HSE predicts that a neutral As vacancy (site 2 of 6) in GaAl6PAs6 in R3m (42-atom cell) has a calculated highest occupied to lowest unoccupied eigenvalue gap of 0.000 eV and a highest spin moment of any atom of 0.070 Bohr magnetons.

r²SCAN+D3(BJ) predicts that the neutral Al vacancy in a sheet of Al1 Ge1 Te3 (40 atoms per supercell) has a calculated highest occupied to lowest unoccupied eigenvalue gap of 0.000 eV.

PBE0-1/3 predicts that Cd replacing Ag in Ag1 C2 N2 Na1 in R-3m, No. 166 (substituted fraction x = 1/4) has a calculated highest occupied to lowest unoccupied eigenvalue gap of 0.000 eV.

r²SCAN gives the neutral In self-interstitial in Ga1 In3 P1 Sb3 in P1, No. 1 (32 atoms per supercell) a calculated highest occupied to lowest unoccupied eigenvalue gap of 0.000 eV.

SOGGA11 gives a neutral Zn vacancy (site 1 of 4) in Mg3Zn4S2Se5 in R3m (42-atom cell) a calculated highest occupied to lowest unoccupied eigenvalue gap of 0.000 eV.

r²SCAN+D3(BJ) predicts that Se replacing S (site 1 of 4) in S8 Ti1 V1 Zr2 in P-3m1, No. 164 (substituted fraction x = 1/24) has a calculated highest occupied to lowest unoccupied eigenvalue gap of 0.000 eV.

optPBE-vdW gives Hg1 Se1 Te3 Zn3 in Amm2, No. 38 a calculated highest occupied to lowest unoccupied eigenvalue gap of 0.000 eV.

HSE predicts that the neutral O vacancy (site 1 of 3) in Cr2 Ga1 K1 O8 in C2/m, No. 12 (36 atoms per supercell) has a calculated highest occupied to lowest unoccupied eigenvalue gap of 2.021 eV and a net μ_spin per cell of 2 Bohr magnetons.

GGA-PBEsol gives At4 Au2 Zn1 in P-42m, No. 111 a calculated highest occupied to lowest unoccupied eigenvalue gap of 0.068 eV.

WC gives the neutral Ba self-interstitial in Ba3 O5 V1 in I4/mcm, No. 140 (36 atoms per supercell) a calculated highest occupied to lowest unoccupied eigenvalue gap of 0.000 eV.

HSE gives Si replacing Hg in tiemannite (HgSe) (substituted fraction x = 1/16) a calculated highest occupied to lowest unoccupied eigenvalue gap of 0.000 eV.

GGA-PBEsol predicts that In replacing Cu in chalcopyrite CuAlSe2 in I-42d, No. 122 (In doping level: 25%) has a calculated highest occupied to lowest unoccupied eigenvalue gap of 0.000 eV.

HSE gives Cd replacing Sb (site 1 of 3) in Sb1 Te1 in P-3m1, No. 164 (substituted fraction x = 1/18) a calculated highest occupied to lowest unoccupied eigenvalue gap of 0.000 eV.

rev-vdW-DF2 gives Rb2 Te5 in C2/m, No. 12 a calculated highest occupied to lowest unoccupied eigenvalue gap of 0.165 eV.

HSE06+D3(BJ) predicts that Bi replacing Si in In1 Si1 Te3 in P-31m, No. 162 (Bi doping level: 25%) (remark: doubtful: a hybrid seldom loses a moment, so this one has probably kept a false state from its start) has a calculated highest occupied to lowest unoccupied eigenvalue gap of 0.000 eV, a net μ_spin per cell of 0.000 Bohr magnetons and a highest spin moment of any atom of 0.000 Bohr magnetons.

r²SCAN+D3(BJ)-ATM gives W replacing Hg in stannite Cu2HgSiTe4 (substituted fraction x = 1/4) (remark: doubtful: the moment doesn't fit the electron count, so bands are partly filled on this k-mesh) a calculated highest occupied to lowest unoccupied eigenvalue gap of 0.000 eV.